First-principles data

r²SCAN+rVV10 run on Ba3CaFe2O9 (No. 164), neutral Ca-on-Ba antisite defect (Ca_Ba) (site 1 of 2), periodic cell with 30 atoms finished: cell spin magnetic moment = 0.000 μ_B, maximum local spin moment = 2.401 μ_B
r²SCAN run on Ti2BN (No. 63), neutral B-on-N antisite defect (B_N), periodic cell with 32 atoms finished: mean density of states in a window of roughly ±0.4 eV centred on EF = 0.331 states/eV per atom
GGA-PBEsol run on RhPt9Ni2 (No. 123), Cu substituting for Ni (Cu_Ni), site fraction 1/8 finished: mean density of states in a window of roughly ±0.4 eV centred on EF = 1.488 states/eV per atom, spin polarization near EF = -14.85 %, cell spin magnetic moment = 11.03 μ_B, maximum local spin moment = 0.688 μ_B
r²SCAN+SOC run on La3Cu8Zn (No. 156), neutral La-on-Cu antisite defect (La_Cu) (next to 6 Cu and 6 La), 36-atom cell, chemical potentials of the pure elements (remark: doubtful: it includes the strain energy of another functional's geometry) finished: formation energy E_f = 1.42 eV
r²SCAN run on Hf3Pd4Ge2Si2 (No. 12), neutral Si-on-Pd antisite defect (Si_Pd), 33-atom cell, chemical potentials of the pure elements finished: formation energy E_f = 2.32 eV
r²SCAN run on Ag2Sn2SiGeSe8 (No. 5) (remark: doubtful: the cell and its end members may not have kept one structure) finished: alloy formation enthalpy from the I-4 parent compounds AgSnSiSe4 and AgSnGeSe4 = 0.151 meV per atom
HISS run on scandium monoxide (11-20) (No. 166), 6.6 Å thick film (remark: doubtful: it includes the strain energy of another functional's geometry) finished: surface energy = 1.13 J/m^2
GGA-PBEsol run on CrFeCo4 (No. 2) (remark: doubtful) finished: average volume per atom = 10.2 Å3/atom
r²SCAN run on Mg4ZrZn5 (110) (No. 123), 4.5 Å thick film finished: vacuum work function = 3.61 eV
r²SCAN run on Au4InSi (No. 2) (remark: doubtful: it includes the strain energy of another functional's geometry) finished: enthalpy of formation = -0.04 eV/atom
r²SCAN+rVV10 run on MnB2GeO6 (No. 148), neutral Mn vacancy (V_Mn), 40-atom cell, chemical potentials of the pure elements finished: formation energy E_f = 5.57 eV
HSE run on Ba5Bi2O2 (No. 12) finished: unit-cell parameter a = 14.30 Å, cell length b = 5.624 Å, cell length c = 8.130 Å, D_calc = 5.987 g/cm³, mean NN distance = 2.753 Å, β (conventional cell) = 105.4 deg